r2SCAN+SOC run on BaGa₂Se₂Te₂ [Cccm, #66] finished: me* = 0.35 m_e